DFT results

| Formula | System | Functional | Remark | Mean adsorption energy per adsorbate (negative if bound) (1.0 per nm²) [eV] |
|---|---|---|---|---|
| an adlayer of chd on Ru(0001) | 1.02 nm² cell, chd: 1,3-cyclohexadiene | optB88-vdW//rev-vdW-DF2 | not checked against measurements; at best metastable in rev-vdW-DF2 | -2.28 |